{"compound": "MgBeSnPbP2As2", "space_group": "P1, No. 1", "method": "DFT (LDA)", "remark": "doubtful: it includes the strain energy of another functional's geometry", "excess enthalpy over a mechanical mixture of P1 MgBeSn2P2As2 and P1 MgBePb2P2As2 [meV/atom]": -4.676}